Relaxed structures from a DFT study of a Ga vacancy near the interface of Al2O3 on In0.5Ga0.5As(110)

They can include metastable forms and reference structures, such as a clean host or a free molecule. Learned potentials proposed many of the starting structures, and made any amorphous part.

A periodic cell (Al120As108Ga59H8In48O180, charge +3), relaxed in HSE06:
523
Lattice="11.849 12.4576 0 -11.849 12.4576 0 0.4713 -0.3127 30.4117" pbc="T T T"
As 1.625 4.081 0.16
As -4.504 8.242 0.18
As 1.599 8.173 0.211
As 7.359 8.239 0.181
As 1.606 16.533 0.167
As 1.601 20.641 0.205
As -10.244 12.386 0.326
As 1.569 12.36 0.348
As -4.03 16.585 0.438
As 7.815 16.559 0.418
Ga 3.073 6.138 0.5
Ga 3.062 18.59 0.498
Ga 9.077 14.339 0.64
Ga -2.769 14.356 0.643
Ga -2.966 6.435 0.662
Ga -2.924 10.021 0.724
Ga 8.936 10.016 0.723
Ga -2.947 18.895 0.665
As -4.105 12.27 0.83
As 7.743 12.259 0.837
Ga -9.147 10.248 0.857
Ga 2.694 10.238 0.863
Ga -9.128 14.499 0.896
Ga 2.676 14.48 0.909
H -3.292 12.286 2.111
H 8.55 12.271 2.122
In 0.199 4.081 2.366
In 0.194 16.538 2.378
In -5.808 8.16 2.464
In 0.242 8.165 2.45
In 6.051 8.156 2.462
In 0.13 12.297 2.533
In -5.747 16.568 2.491
In 6.094 16.556 2.478
In 0.259 20.63 2.455
In 0.147 24.764 2.51
As -1.376 1.981 2.646
As -1.436 6.145 2.569
As 4.427 6.111 2.587
As -7.459 10.203 2.637
As 4.395 10.195 2.631
As -7.405 14.52 2.635
As 4.433 14.511 2.622
As -1.423 18.614 2.575
As 4.426 18.565 2.581
As -1.431 10.185 2.658
In -6.022 12.342 2.688
In 5.823 12.338 2.697
As -1.379 14.439 2.652
As -1.416 22.65 2.658
As 1.668 4.046 4.587
Ga -2.848 6.112 4.636
As 1.716 8.146 4.625
As -4.253 8.166 4.596
As 7.606 8.166 4.595
As -10.146 12.327 4.641
As 1.705 12.324 4.645
As -4.215 16.489 4.623
As 1.675 16.502 4.587
As 7.632 16.485 4.614
Ga -2.84 18.568 4.637
As 1.725 20.605 4.632
Ga 3.105 6.08 4.66
Ga -8.798 10.236 4.722
Ga -2.89 10.236 4.662
Ga 3.048 10.232 4.71
Ga 8.97 10.236 4.669
As -4.278 12.326 4.673
As 7.577 12.324 4.68
Ga -8.807 14.439 4.701
Ga -2.877 14.4 4.657
Ga 3.044 14.433 4.694
Ga 8.975 14.4 4.662
Ga 3.111 18.534 4.66
In 0.081 4.006 6.67
As -1.508 6.081 6.723
As 4.434 6.069 6.74
In -5.825 8.15 6.695
In 6.024 8.145 6.684
In 0.08 8.158 6.659
As -1.507 10.242 6.712
In 0.091 12.316 6.699
As -1.508 14.384 6.734
In -5.814 16.461 6.707
In 0.086 16.46 6.665
In 6.039 16.46 6.704
As -1.501 18.539 6.723
As 4.44 18.528 6.74
In 0.088 20.612 6.667
As -1.501 22.698 6.734
In 0.097 24.773 6.705
As -1.509 1.923 6.751
As -7.41 10.236 6.766
As 4.442 10.231 6.754
In -5.834 12.325 6.776
In 6.019 12.319 6.78
As -7.434 14.4 6.771
As 4.426 14.396 6.76
As 1.642 3.988 8.791
Ga -2.874 6.067 8.795
Ga 3.022 6.059 8.766
As -4.229 8.146 8.781
As 1.664 8.143 8.753
As 7.619 8.14 8.777
Ga -8.802 10.216 8.811
Ga -2.872 10.23 8.771
Ga 3.033 10.217 8.782
Ga 8.983 10.213 8.799
As -10.178 12.296 8.806
As -4.239 12.306 8.845
As 1.67 12.296 8.796
Ga -8.824 14.383 8.828
Ga -2.863 14.37 8.818
Ga 3.025 14.377 8.803
Ga 8.988 14.376 8.842
As -4.236 16.439 8.807
As 1.656 16.447 8.78
As 7.618 16.439 8.812
Ga -2.872 18.516 8.79
Ga 3.035 18.516 8.769
As 1.673 20.602 8.759
As 7.625 12.298 8.86
As 4.421 6.029 10.809
In 0.054 8.132 10.809
In 5.99 8.107 10.817
As -1.531 10.219 10.844
As 4.423 10.195 10.846
As 4.44 18.508 10.81
In 0.096 20.585 10.838
In 0.087 3.977 10.903
As -1.524 6.042 10.89
In -5.821 8.124 10.853
As -7.402 10.206 10.861
In -5.846 12.308 10.912
In 0.079 12.289 10.87
In 5.984 12.293 10.891
In 11.953 12.288 10.896
As -7.464 14.355 10.914
As -1.526 14.358 10.925
As 4.395 14.361 10.896
In -5.844 16.404 10.872
In 0.071 16.425 10.864
In 6 16.42 10.866
As -1.51 18.511 10.876
As -1.512 22.675 10.892
As -1.519 1.895 10.973
Ga -2.977 10.241 12.848
Ga -2.919 6.048 12.942
Ga 3.097 6.045 12.868
As 1.66 8.074 12.873
As 7.575 8.073 12.917
Ga 3.018 10.136 12.861
Ga 8.851 10.175 12.866
As 1.71 12.247 12.947
Ga 3.007 14.378 12.944
As 1.69 16.459 12.938
Ga -2.919 18.433 12.91
Ga 3.117 18.483 12.867
As 1.757 20.574 12.871
As 1.73 3.962 12.966
As -4.283 8.116 12.973
Ga -8.686 10.18 12.958
As -10.105 12.228 12.958
As -4.334 12.306 13.042
Ga -8.755 14.341 13.036
Ga -2.905 14.333 13.008
Ga 8.912 14.388 13.028
As -4.307 16.399 12.999
As 7.546 16.441 13.012
As 7.537 12.294 13.071
In -0.058 8.108 14.838
As -1.606 10.168 14.842
In 5.575 12.267 14.782
In 0.041 20.464 14.805
In -0.007 12.208 14.909
In 11.921 12.159 14.939
As -1.52 18.416 14.944
As -1.552 22.538 14.87
As -1.367 1.84 15.046
As -1.532 5.957 14.991
As 4.404 6.066 14.977
In 6.061 8.081 15.025
As 4.331 10.042 15.003
As -1.413 14.358 15.026
As 4.376 18.503 15.002
In 0.198 4.001 15.069
In -5.837 8.091 15.095
As -7.349 10.226 15.064
As 4.327 14.484 15.142
In -5.841 16.431 15.148
In 0.16 16.405 15.05
As -7.403 14.35 15.166
In 6.038 16.443 15.155
In -5.659 12.327 15.354
Ga 2.623 6.369 16.656
Ga 2.572 18.78 16.681
Ga -9.09 9.941 16.776
Ga 2.667 9.951 16.827
Ga -2.913 10.21 16.925
As 8.904 10.196 16.875
As -10.182 12.245 16.997
As 1.643 12.235 16.965
Ga -9.022 14.463 17.033
As -3.939 16.225 17.013
Ga -2.794 18.384 17.05
Ga -2.799 5.945 17.116
As 1.054 8.152 17.111
Ga 2.75 14.436 17.065
As 7.967 16.126 17.101
As 1.076 20.649 17.092
As -4.263 7.984 17.218
As 7.667 8.047 17.203
As 1.545 4.218 17.307
As 1.452 16.633 17.323
As -4.045 12.365 17.436
Ga -2.221 14.135 17.378
Ga 9.965 14.487 17.411
H -8.376 9.542 18.227
H 3.488 9.557 18.223
O -1.575 22.567 18.249
O 3.611 6.714 18.256
O -1.494 10.02 18.282
H -4.723 16.354 18.301
O 3.56 19.149 18.261
H 7.24 16.142 18.425
O -1.082 15.331 18.487
O -0.81 2.968 18.567
O -1.831 5.57 18.903
O 10.399 13.109 18.899
O -8.457 13.991 18.923
O 3.379 13.982 18.888
O -1.879 18.073 18.866
O -1.336 12.999 18.972
Al 11.044 11.512 19.091
O -6.825 16.631 19.127
O 5.005 16.629 19.097
Al -0.525 16.938 19.122
Al -0.35 4.613 19.212
Al -0.856 11.387 19.189
Al 2.114 12.631 19.32
Al -9.709 12.661 19.336
Al 3.876 5.436 19.413
Al 3.895 8.05 19.392
Al 3.843 17.872 19.415
Al 3.866 20.497 19.379
O 5.308 9.146 19.53
O 5.969 11.886 19.532
Al -4.787 8.506 19.643
O -6.591 9.147 19.576
Al 7.087 8.64 19.72
Al -2.092 9.164 19.735
O -3.777 9.933 19.688
O 0.798 23.7 19.734
O 0.783 11.231 19.761
Al -2.058 21.689 19.769
O -3.056 7.721 19.876
O 8.079 10.095 19.872
O -3.056 20.269 19.852
Al -0.659 14.335 19.968
Al 4.047 15.237 19.952
Al -7.791 15.257 19.98
Al -0.688 1.942 20.073
O -5.552 11.662 20.085
O 2.835 4.218 20.21
Al 4.907 10.754 20.217
O -8.609 11.327 20.201
O 3.198 11.311 20.202
O 2.812 16.646 20.202
O 1.079 1.383 20.319
Al -2.829 6.097 20.285
O 2.306 8.42 20.292
O 1.129 13.874 20.271
Al -2.839 18.621 20.259
O 2.283 20.883 20.283
O 0.744 5.78 20.389
O 4.591 6.713 20.433
Al -6.937 10.686 20.384
O 5.955 14.834 20.355
O -5.885 14.86 20.426
Al -5.573 16.588 20.395
Al 6.255 16.556 20.37
O 0.711 18.218 20.397
O 4.553 19.156 20.422
O -4.476 5.452 20.522
Al 1.9 10.144 20.51
O -4.482 17.976 20.511
Al 1.921 22.614 20.506
Al 6.286 13.159 20.589
O -0.544 8.611 20.663
O -1.765 10.815 20.748
O 10.223 10.878 20.748
O -0.531 21.1 20.653
O -0.763 3.706 20.8
Al -3.747 11.269 20.762
Al -5.506 13.23 20.779
O -0.891 16.127 20.753
Al 0.822 7.484 20.887
Al 0.811 19.914 20.866
Al 8.458 11.277 21.074
O 7.997 12.986 21.083
O -3.774 13.064 21.101
O -5.112 8.021 21.409
Al 1.727 4.704 21.49
O 6.785 8.082 21.457
Al 1.687 17.142 21.473
Al -5.947 6.433 21.558
Al 5.939 6.479 21.583
O -8.268 14.685 21.646
O 3.61 14.684 21.647
O -1.155 13.691 21.659
O 10.469 13.731 21.658
Al 1.904 1.849 21.804
Al 1.922 14.317 21.779
O 5.399 17.086 21.83
O -1.953 6.03 21.872
O -6.406 17.106 21.87
O -1.999 18.489 21.861
Al -0.648 10.025 21.957
O 5.092 10.28 21.987
O 5.253 12.877 21.957
Al -0.561 22.486 22.001
O 1.208 10.005 22.127
O -6.851 10.253 22.132
O -6.599 12.935 22.072
O 1.261 22.492 22.146
Al -2.801 13.933 22.229
Al -1.626 16.745 22.24
Al -1.511 4.324 22.264
Al 8.681 14.033 22.336
O -4.075 10.566 22.4
O 1.234 3.289 22.507
O 1.175 15.719 22.489
O -2.949 3.349 22.62
Al -5.363 9.323 22.567
Al 6.547 9.409 22.617
O 7.865 10.639 22.591
O -3.079 15.667 22.603
O 2.665 5.535 22.711
O 0.619 7.161 22.699
O 2.647 17.933 22.72
O 0.603 19.612 22.683
O -10.446 13.026 22.931
O 1.479 13.017 22.927
Al 4.994 14.471 22.877
Al -1.167 7.235 23.015
Al -0.322 12.943 23.026
Al 11.42 12.992 22.956
Al -7.014 14.487 22.994
Al -1.179 19.692 23.011
Al 4.753 11.653 23.11
O 5.194 19.116 23.144
O 5.207 6.691 23.16
O -1.392 8.958 23.175
O 6.796 14.613 23.212
O -1.388 21.428 23.169
Al 4.367 5.114 23.331
O -0.769 11.313 23.282
O 11.056 11.342 23.284
Al -7.081 11.679 23.254
Al 4.366 17.524 23.327
O -0.562 4.539 23.711
Al 1.956 9.712 23.685
O -2.879 12.965 23.705
O -0.678 16.916 23.699
Al 1.993 22.178 23.733
O 2.914 8.26 23.845
O 8.99 13.037 23.814
O 2.908 20.69 23.847
Al 2.002 6.692 23.927
O -5.383 14.479 23.882
Al 1.995 19.125 23.904
Al -3.876 11.469 23.962
O -7.542 15.947 24.023
O 4.454 15.877 24.024
Al 7.665 15.931 24.006
O -8.634 10.966 24.138
O 3.202 10.966 24.075
O 4.205 13.235 24.127
O -7.769 13.257 24.134
Al -4.228 15.804 24.111
O -5.689 8.779 24.185
O 6.137 8.808 24.209
O 6.147 11.654 24.162
O -5.58 11.755 24.189
O -0.537 1.728 24.254
Al 0.604 3.138 24.267
Al 7.902 11.619 24.275
O -0.621 14.083 24.328
Al 0.518 15.513 24.26
Al 4.551 7.725 24.408
Al 2.429 13.067 24.443
Al 4.55 20.152 24.396
Al -9.513 13.073 24.468
O -1.681 6.788 24.631
Al -1.116 10.114 24.587
O -4.908 17.253 24.646
O -1.688 19.235 24.62
Al -1.142 22.595 24.606
O 6.893 17.267 24.67
O 2.11 2.304 24.937
O 3.625 6.09 24.906
O 0.724 9.767 24.909
O -2.96 10.352 24.948
O 2.138 14.747 24.886
O 3.636 18.508 24.896
O 0.698 22.227 24.897
O 8.87 10.348 25.022
Al 9.78 14.006 25.102
Al -2.286 13.804 25.205
Al -0.575 17.844 25.249
Al -0.556 5.423 25.281
Al -5.812 13.184 25.276
O -2.995 15.427 25.338
O 8.816 15.459 25.312
O 0.952 6.472 25.41
O 0.937 18.908 25.374
Al 5.669 12.752 25.504
Al 3.752 15.286 25.532
Al -8.116 15.302 25.561
O 0.298 16.344 25.819
O 0.283 3.9 25.855
Al -5.278 8.545 25.899
Al 6.564 8.536 25.92
Al 3.245 10.977 25.921
O 7.451 12.686 25.917
O -4.106 12.968 25.943
Al -8.518 11.1 25.978
O -9.789 12.329 26.033
O 2.114 12.319 26.009
O -4.303 7.05 26.067
O -7.007 8.203 26.114
O 4.826 8.222 26.144
O -4.299 19.506 26.06
Al -2.554 7.08 26.156
Al -2.548 19.523 26.154
O -6.907 11.52 26.301
O -6.818 14.302 26.326
Al -4.975 17.805 26.281
Al 6.856 17.822 26.304
O -1.069 10.323 26.364
O 4.848 11.371 26.361
O 4.948 14.19 26.36
O -1.061 22.796 26.396
Al 3.803 5.651 26.636
Al 3.804 18.11 26.634
O 3.015 4.029 26.729
O -1.629 5.693 26.749
O 3.035 16.471 26.702
O -1.613 18.139 26.741
O 2.5 9.697 26.832
Al 0.638 9.949 26.78
Al -2.853 10.137 26.777
Al 8.998 10.109 26.822
O 10.1 13.923 26.795
O 2.535 22.219 26.803
Al 0.668 22.443 26.764
O -4.697 9.863 26.907
O -1.723 13.918 26.854
O 7.122 9.829 26.979
O 5.395 5.486 27.061
Al -2.839 15.544 27.145
Al 8.956 15.537 27.121
O 5.386 17.94 27.1
Al 1.206 19.314 27.129
Al 1.197 6.847 27.178
Al 1.36 16.158 27.223
Al 1.348 3.705 27.263
O -2.401 8.408 27.294
O -2.385 20.845 27.298
O 2.92 19.467 27.414
O 2.914 6.975 27.456
Al 3.734 8.569 27.539
O -4.097 16.796 27.472
O 7.734 16.8 27.481
Al 3.755 21.07 27.489
O 0.295 8.295 27.6
O 0.324 20.768 27.576
Al -6.079 10.775 27.675
Al -3.91 12.832 27.707
Al 7.839 12.769 27.652
O 0.937 2.011 27.8
Al 5.732 10.692 27.783
Al -10.083 12.823 27.815
Al 1.766 12.809 27.783
O 0.965 14.464 27.779
O 0.509 11.492 27.925
O 0.781 17.755 27.924
O 0.507 23.963 27.948
O 0.744 5.293 27.962
O -2.75 11.507 27.963
O 9.061 11.515 27.959
Al -6.88 13.7 28.075
O 7.979 14.433 28.138
Al -0.774 1.886 28.202
Al 4.914 13.702 28.156
Al -0.739 14.349 28.231
O -1.476 3.525 28.275
Al -0.999 5.225 28.339
O 6.215 12.331 28.312
O -5.547 12.373 28.281
O 3.367 13.013 28.324
O -8.452 13.05 28.254
O -3.776 14.477 28.253
O -1.419 15.998 28.297
Al -0.954 17.695 28.333
O -7.095 9.618 28.456
Al -1.196 8.27 28.634
O 4.706 9.556 28.552
Al -1.155 20.73 28.623
Al -1.11 11.509 28.784
Al 10.721 11.508 28.759
Al -4.873 15.798 28.84
Al 6.954 15.785 28.828
O -6.395 15.061 28.998
O 5.424 15.075 29.027
O -1.352 6.612 29.347
O -1.313 19.078 29.342
O -1.266 9.838 29.488
O -1.136 13.199 29.487
O 10.674 13.2 29.458
O -1.277 22.299 29.471
H 4.617 5.84 29.76
H 4.6 18.284 29.754
